{"formula": "3R-stacked bilayer WSe2 (AbA BcB)", "case": "at +4% biaxial strain, sites lettered from the bottom, anions in capitals", "xc": "optB86b-vdW", "remark": "not checked against measurements", "Ev vs. top-surface vacuum level [eV]": -5.032, "CBM energy referenced to the top-surface vacuum level [eV]": -4.327}
{"formula": "4-layer stack of BN in Ab Bc Ca Ac stacking", "case": "sites lettered from the bottom, anions in capitals", "xc": "rev-vdW-DF2 with spin-orbit coupling", "remark": "not checked against measurements", "VBM energy at K with the top-side vacuum level set to zero [eV]": -5.759, "layer 1 contribution to the VBM (layers counted from the bottom) [%]": 100, "layer 2 contribution to the VBM (layers counted from the bottom) [%]": 0.00, "layer 3 contribution to the VBM (layers counted from the bottom) [%]": 0.00, "layer 4 contribution to the VBM (layers counted from the bottom) [%]": 0.00, "conduction band minimum at M relative to the top vacuum level [eV]": -1.740}
{"formula": "AbC AbC-stacked parallel PtSe2-on-HfS2 heterobilayer", "case": "sites lettered from the bottom, anions in capitals, strained to a common lattice", "xc": "optB86b-vdW", "remark": "not checked against measurements", "Ev vs. top-surface vacuum level [eV]": -5.717, "CBM energy referenced to the top-surface vacuum level [eV]": -5.291}
{"formula": "a bilayer of WSSe (S-W-Se from the bottom) on WSe2 in AbA CaC stacking", "case": "sites lettered from the bottom, anions in capitals, strained to a common lattice", "xc": "r2SCAN+rVV10", "remark": "not checked against measurements", "VBM energy at K with the top-side vacuum level set to zero [eV]": -4.603, "layer 1 contribution to the VBM (layers counted from the bottom) [%]": 100, "layer 2 contribution to the VBM (layers counted from the bottom) [%]": 0.00, "vacuum-aligned CBM at K (top-side vacuum reference) [eV]": -3.644, "layer 1 contribution to the CBM (layers counted from the bottom) [%]": 0.00, "layer 2 contribution to the CBM (layers counted from the bottom) [%]": 100}
{"formula": "a 3-layer stack of α-In2Se3 (fourfold side down) in AbBcA CbBaC AbBcA stacking", "case": "sites lettered from the bottom, anions in capitals", "xc": "DFT-LDA", "remark": "not checked against measurements; rough, as the gap is nearly or fully closed", "Ev vs. top-surface vacuum level [eV]": -6.485, "CBM energy referenced to the top-surface vacuum level [eV]": -6.565}
{"formula": "parallel bilayer of boron phosphide on WS2 in AbA Ca stacking", "case": "sites lettered from the bottom, anions in capitals, strained to a common lattice", "xc": "rev-vdW-DF2", "remark": "not checked against measurements", "Ev vs. top-surface vacuum level [eV]": -5.289, "CBM energy referenced to the top-surface vacuum level [eV]": -4.358}
{"formula": "heterostructure of monolayer HfSe2 on polar monolayer CuInP2Se6", "case": "√3×√3 on 1×1 cells, rotated by 30°, the polar layer strained to fit, the polar layer's dipole away from HfSe2, which lies on its side without the Cu", "xc": "r2SCAN+rVV10", "remark": "not checked against measurements", "valence band maximum relative to the vacuum above (at Γ in the supercell's folded zone) [eV]": -5.914, "layer 1 contribution to the VBM (layers counted from the bottom) [%]": 1, "layer 2 contribution to the VBM (layers counted from the bottom) [%]": 99, "conduction band minimum relative to the vacuum above (at M in the supercell's folded zone) [eV]": -4.983, "layer 1 contribution to the CBM (layers counted from the bottom) [%]": 2, "layer 2 contribution to the CBM (layers counted from the bottom) [%]": 98}
{"formula": "a parallel bilayer of SnS2 on GaSe in AbbA CaB stacking", "case": "sites lettered from the bottom, anions in capitals, strained to a common lattice", "xc": "optB86b-vdW", "remark": "not checked against measurements", "Ev vs. top-surface vacuum level [eV]": -6.015, "CBM energy referenced to the top-surface vacuum level [eV]": -5.501}
{"formula": "a 5-layer stack of WS2 in AbA BcB CaC AbA BcB stacking", "case": "sites lettered from the bottom, anions in capitals", "xc": "DFT-LDA", "remark": "not checked against measurements", "Ev vs. top-surface vacuum level [eV]": -5.397, "CBM energy referenced to the top-surface vacuum level [eV]": -4.504}
{"formula": "antiparallel-stacked SnS2 bilayer in the AbC AcB configuration", "case": "at +4% biaxial strain, sites lettered from the bottom, anions in capitals", "xc": "optB86b-vdW", "remark": "not checked against measurements", "Ev vs. top-surface vacuum level [eV]": -6.826, "CBM energy referenced to the top-surface vacuum level [eV]": -5.639}
{"formula": "bilayer of WSSe (S-W-Se from the bottom) in AbA BcB stacking", "case": "sites lettered from the bottom, anions in capitals", "xc": "rev-vdW-DF2", "remark": "not checked against measurements", "Ev vs. top-surface vacuum level [eV]": -4.616, "CBM energy referenced to the top-surface vacuum level [eV]": -3.535}
{"formula": "van der Waals heterostructure of monolayer PtSe2 on polar monolayer Ga2S3 (α-In2Se3 structure)", "case": "1×1 on 1×1 cells, the polar layer strained to fit, the polar layer's dipole towards PtSe2, which lies on its fourfold side", "xc": "rev-vdW-DF2", "remark": "not checked against measurements", "Ev vs. top-surface vacuum level [eV]": -5.819, "CBM energy referenced to the top-surface vacuum level [eV]": -4.521}
{"formula": "4-layer stack of H-MoTe2 in AbA CaC AcA CaC stacking", "case": "sites lettered from the bottom, anions in capitals", "xc": "optB86b-vdW", "remark": "not checked against measurements", "Ev vs. top-surface vacuum level [eV]": -4.949, "CBM energy referenced to the top-surface vacuum level [eV]": -4.119}
{"formula": "5-layer stack of MoS2 in AbA BcB CbC BcB CaC stacking", "case": "sites lettered from the bottom, anions in capitals", "xc": "r2SCAN+rVV10", "remark": "not checked against measurements", "Ev(Γ) vs. top-surface vacuum level [eV]": -5.583, "layer 1 contribution to the VBM (layers counted from the bottom) [%]": 4, "layer 2 contribution to the VBM (layers counted from the bottom) [%]": 22, "layer 3 contribution to the VBM (layers counted from the bottom) [%]": 35, "layer 4 contribution to the VBM (layers counted from the bottom) [%]": 30, "layer 5 contribution to the VBM (layers counted from the bottom) [%]": 9}
{"formula": "3-layer stack of GaSe in AbbA BccB AbbA stacking", "case": "sites lettered from the bottom, anions in capitals", "xc": "r2SCAN+rVV10", "remark": "not checked against measurements", "valence band maximum with respect to the top-side vacuum level, at 0.11 of the Γ→K distance [eV]": -5.565, "layer 1 contribution to the VBM (layers counted from the bottom) [%]": 25, "layer 2 contribution to the VBM (layers counted from the bottom) [%]": 51, "layer 3 contribution to the VBM (layers counted from the bottom) [%]": 25, "CBM at Γ vs. vacuum (top surface) [eV]": -3.742, "layer 1 contribution to the CBM (layers counted from the bottom) [%]": 29}
{"formula": "H-WSTe on WSe2 (bilayer, AbA BaB, Te-W-S bottom to top)", "case": "sites lettered from the bottom, anions in capitals, strained to a common lattice", "xc": "HSE06 on r2SCAN+rVV10 geometries", "remark": "not checked against measurements", "Ev(Γ) vs. top-surface vacuum level [eV]": -6.161, "layer 1 contribution to the VBM (layers counted from the bottom) [%]": 3, "layer 2 contribution to the VBM (layers counted from the bottom) [%]": 97, "vacuum-aligned CBM at K (top-side vacuum reference) [eV]": -5.036, "layer 1 contribution to the CBM (layers counted from the bottom) [%]": 100, "layer 2 contribution to the CBM (layers counted from the bottom) [%]": 0.00}